DFT results

| formula | symmetry | method | remark | heat of formation [eV/atom] |
|---|---|---|---|---|
| Fe2CoNi3 | P-3m1 | DFT (PBEsol) | - | 0.01 |
| Li4Bi4SeS3 | Cm | DFT (PBEsol) | - | -0.69 |
| Sn2PbGeSeTe3 | Pm | DFT (PBEsol) | - | -0.27 |
| Cu2HfS2Se | C2/m | r²SCAN+SOC | doubtful: it includes the strain energy of another functional's geometry | -0.97 |
| K5AuP2 | R-3m | r2SCAN meta-GGA | doubtful: it includes the strain energy of another functional's geometry | -0.49 |
| Mg3ZnMo4O16 | C2 | r2SCAN meta-GGA | - | -2.41 |
| ZrTiGe | Ima2 | AM05 | doubtful: it includes the strain energy of another functional's geometry | -0.68 |
| HfNbTaTiC4 | P-1 | MACE-MPA-0 (machine-learned potential) | - | -0.81 |
| AsNF2 | Cmc21 | PBEsol+D3(BJ) | - | -0.89 |
| LiCaGaF6 | P312 | PET-MAD-S 1.6+D3(BJ) (machine-learned potential) | - | -3.48 |
| NbPt2SeS2Te3 | Cm | PET-OMAD-S (machine-learned potential) | doubtful: it includes the strain energy of another functional's geometry | -0.40 |
| Sc4SiSe3 | I4/mmm | HSE06 hybrid DFT | doubtful: it includes the strain energy of another functional's geometry | -1.60 |
| Sr4Ca2SSe3Te2 | C2/m | SG4 | - | -1.84 |
| Pb2Ta2O7 | C2/m | DFT (PBEsol) | - | -2.25 |
| Mg2Zn4SSe5 | P3m1 | SevenNet-l3i5 (machine-learned potential) | - | -0.89 |
| Ca3Sn | P63/m | vdW-DF3-opt1 | doubtful: it includes the strain energy of another functional's geometry | -0.53 |
| Sr2Bi2O2S3 | C2/m | MACE-MPA-0 (machine-learned potential) | - | -1.61 |
| Zr3CoNi2Al3 | P-62m | BLYP | - | -0.64 |
| Hf2PtSi2 | P4/mbm | r2SCAN meta-GGA | - | -0.99 |
| WRuO4 | Cmmm | r2SCAN meta-GGA | - | -1.70 |
| NiCu2Al | I-4m2 | DFT-LDA | - | -0.31 |
| MgY2Zn4 | C2/m | r2SCAN meta-GGA | - | -0.37 |
| Ta3SiGe5 | C2 | DFT (PBEsol) | - | -0.35 |
| HfZrTi3N5 | R3m | r2SCAN meta-GGA | - | -1.90 |